Simulation summary

## VSn2O6 (C2/m)
LDA+U results
hole mass (harmonic mean over directions): 1.828 m_e
largest spin moment on one atom: 1.026 μB

## Pb3CdSSe3 (Cm, No. 8)
DFT (PBEsol) results
hole mass (harmonic mean over directions): 0.250 m_e
shear modulus (Hill average): 23.83 GPa
Young's modulus (Hill average): 62.78 GPa
Poisson's ratio (Hill average): 0.317
longitudinal speed of sound in a polycrystal: 3.341 km/s

## In4Hf3O12 (P1, No. 1)
DFT (PBEsol) results
remark: doubtful
hole mass (harmonic mean over directions): 2.374 m_e

## AsP5 (Cm, No. 8), 2D form, number of layers: 3
DFT-LDA results
hole mass (harmonic mean over directions): 0.298 m_e

## Y2Sc4AlIn3N10 (C2, No. 5)
r2SCAN meta-GGA results
hole mass (harmonic mean over directions): 0.611 m_e
energy of mixing from YSc2In2N5 and YSc2Al2N5 in the C2/m structure: 13.47 meV/atom

## ordered GaTe0.5Se0.5 (Pnma, No. 62), 2D form, 1 ML
HSE06+D3 results
remark: doubtful
hole mass (harmonic mean over directions): 2.629 m_e

## RbCdInI5Br (P1)
r2SCAN meta-GGA results
remark: doubtful
hole mass (harmonic mean over directions): 1.337 m_e

## orthorhombic AgCNS (Pnnm, No. 58)
r2SCAN meta-GGA results
hole mass (harmonic mean over directions): 0.976 m_e

## Ge3S2I2 (C2/m, No. 12)
GAM results
hole mass (harmonic mean over directions): 0.222 m_e

## BeNaAgSiSe4 (I-4, No. 82)
DFT (PBEsol) results
hole mass (harmonic mean over directions): 1.183 m_e
shear modulus (Hill average): 11.84 GPa
Young's modulus (Hill average): 32.86 GPa
elastic constant C11: 81.02 GPa
elastic constant C12: 44.82 GPa
elastic constant C13: 43.92 GPa

## Zr2FePtSbAs (Cc, No. 9)
DFT (PBEsol) results
remark: doubtful
hole mass (harmonic mean over directions): 1.130 m_e

## Al2BP2As (I-4m2, No. 119)
rSCAN results
hole mass (harmonic mean over directions): 0.300 m_e

## SrAu2SiTe3Se (P1, No. 1)
SG4 results
hole mass (harmonic mean over directions): 0.452 m_e

## Fr2NbSeBr5 (I4mm)
DFT (PBEsol) results
remark: doubtful
hole mass (harmonic mean over directions): 1.977 m_e

## CsK5H4F2 (C2/m, No. 12)
r2SCAN+D3(BJ)-ATM+SOC results
remark: doubtful
hole mass (harmonic mean over directions): 1.847 m_e

## ordered Sb2Te0.5Se2.5 (Cm, No. 8)
DFT-LDA results
remark: doubtful: the gap is so narrow that the bands may be inverted
hole mass (harmonic mean over directions): 0.174 m_e

## ScBiSb2S6 (Cm)
HSE06+D3(BJ) results
hole mass (harmonic mean over directions): 0.419 m_e

## TeSe2 (C2, No. 5), 2D form, number of layers: 3
r2SCAN+D3(BJ)+SOC results
hole mass (harmonic mean over directions): 0.358 m_e

## MgMnBi2S4Br2 (C2/m, No. 12)
TASK results
remark: not the ground state
hole mass (harmonic mean over directions): 0.884 m_e
largest spin moment on one atom: 4.566 μB

## Mg2Zn3S4Se (I-4m2)
optPBE-vdW results
remark: doubtful
hole mass (harmonic mean over directions): 0.486 m_e

## In3Al3Se2Te4 (Cm)
r2SCAN+D3(BJ) results
hole mass (harmonic mean over directions): 0.718 m_e

## Ba2SiSe5 (Cm, No. 8)
r2SCAN meta-GGA results
hole mass (harmonic mean over directions): 0.830 m_e

## Li2PdZnO4 (P2/m, No. 10)
DFT-LDA results
remark: doubtful
hole mass (harmonic mean over directions): 1.228 m_e

## CoI3 (C2/m, No. 12)
HSE06 hybrid DFT results
remark: doubtful
hole mass (harmonic mean over directions): 0.542 m_e

## Cu4Mg2SiGeSe3S5 (Cm, No. 8)
r2SCAN meta-GGA results
hole mass (harmonic mean over directions): 0.557 m_e
energy of mixing from Cu4Mg2SiGeS8 and Cu4Mg2SiGeSe8 in the Amm2 structure: 5.658 meV/atom

## Sr2NF (Fd-3m, No. 227)
DFT (PBEsol) results
remark: doubtful
hole mass (harmonic mean over directions): 5.578 m_e

## ordered In0.2Al0.8P (I-4, No. 82)
r2SCAN meta-GGA results
hole mass (harmonic mean over directions): 0.342 m_e

## KGeTe3 (P-1, No. 2)
HSE06 hybrid DFT results
remark: doubtful
hole mass (harmonic mean over directions): 0.677 m_e

## CsLiCdO2 (C2/m, No. 12)
mBJ results
remark: doubtful
hole mass (harmonic mean over directions): 2.490 m_e

## KMnSbI6 (P312)
DFT (PBEsol) results
remark: doubtful
hole mass (harmonic mean over directions): 1.716 m_e

## Ca4NiS6 (R-3c, No. 167)
optPBE-vdW results
hole mass (harmonic mean over directions): 0.616 m_e

## MgZnGaPN4 (Pc)
DFT-LDA results
hole mass (harmonic mean over directions): 1.267 m_e